Si, carbon-aluminum pair (C<sub>i</sub>–Al<sub>Si</sub>), charge 0, spin 1/2, about C2v symmetry, nucleus: Si with 4 Si at 2.33 to 2.36 Å, 3.24 Å from the atom with the most spin, mean of 4 alike
functional: DD-PBE0 on HSE06 geometries
integrated spin magnetization in the atom's Voronoi volume: 0.035 electrons